With LDA, we obtain for a neutral Sn-site vacancy (next to 1 Se and 5 Te) in Pb$_{3}$Sn$_{3}$SeTe$_{5}$ [P2/m] (pure-element reservoirs, 24-atom supercell) a formation energy of 0.92 eV. Calculations on a neutral Si vacancy in GeSi4 [I41/a] (40-atom cell, Si-rich) with HSE06 (remark: doubtful: it includes the strain energy of another functional's geometry) yield a formation energy of 4.16 eV. Calculations on a neutral Se-site vacancy (next to 3 Cr and 1 Zn) in Zn$_{2}$Cr$_{3}$GaSe$_{8}$ [R$\bar{3}$m] (pure-element reservoirs, 28-atom supercell) with MACE-MPA-0 (machine-learned potential) (remark: not the ground state) yield a formation energy of 2.42 eV. Calculations on a neutral Co-on-Ti antisite (site 1 of 3) in Ti$_{5}$Co$_{6}$Ni [C2/m] (pure-element reservoirs, 24-atom supercell) with PBEsol yield a formation energy of 1.12 eV. With WC, we obtain for a neutral Si-site vacancy (site 2 of 3) in Si$_{7}$C [I$\bar{4}$2m] (32-site supercell, μ_Si at the Si-rich limit) (remark: doubtful: it includes the strain energy of another functional's geometry) a formation energy of 3.38 eV. With HSE06, we obtain for a neutral N interstitial in ZrWN2 [P-6m2] (32-atom cell, from the pure elements) (remark: doubtful: it includes the strain energy of another functional's geometry) a formation energy of -1.40 eV. With PBEsol, we obtain for a neutral Ti-site vacancy in Hf$_{3}$Ti$_{2}$Ge$_{3}$ [P6$_{3}$/mcm] (pure-element reservoirs, 32-atom supercell) a formation energy of 2.77 eV. With LDA, we obtain for a neutral Al-on-As antisite (next to 1 Al and 3 Ga) in Ga$_{5}$Al$_{2}$As$_{3}$Sb$_{4}$ [Imm2] (pure-element reservoirs, 28-atom supercell) (remark: doubtful: it includes the strain energy of another functional's geometry) a formation energy of 2.11 eV. With r²SCAN+D3(BJ), we obtain for a neutral Zn-site vacancy in SrIrZnO$_{5}$ [C2/c] (pure-element reservoirs, 32-atom supercell) (remark: doubtful: it includes the strain energy of another functional's geometry) a formation energy of 4.38 eV. With SevenNet-l3i5 (machine-learned potential), we obtain for a neutral Ga-on-Mg antisite in Mg2AgGa8 [P4/mmm] (33-atom cell, from the pure elements) a formation energy of 0.42 eV. With r²SCAN+rVV10, we obtain for a neutral Al-site vacancy (site 3 of 3) in ScGa$_{3}$Al$_{3}$N$_{7}$ [Cm] (pure-element reservoirs, 42-atom supercell) (remark: doubtful: it includes the strain energy of another functional's geometry) a formation energy of 9.40 eV. With r²SCAN, we obtain for a neutral Ru vacancy (14-fold site) in Hf4Ru5Zn [P4/mmm] (40-atom cell, from the pure elements) a formation energy of 2.89 eV.